First-principles data

When the hexagonal YCu$_5$(10$\bar{1}$0)/tetragonal Ag$_2$BaGeS$_4$(110) interface is calculated with r2SCAN+rVV10, the shortest distance across is 2.32 Å and the interface dipole is 0.236 eV.
When the fcc Cu(100)/cubic SrZrO$_3$(100) interface is calculated with r2SCAN+rVV10, the shortest distance across is 2.08 Å and the interface dipole is 2.05 eV.
When I4/m Ti4O5(100) on I4/mmm Ba3In2O6(001) is calculated with r2SCAN+rVV10, the shortest distance across is 1.87 Å and the interface dipole is 0.229 eV.
We ran r2SCAN+rVV10 on the cubic LaRu$_2$(110)/rhombohedral MgTiO$_3$(01$\bar{1}$2) interface and found that its shortest distance across is 1.98 Å and its interface dipole is 0.261 eV.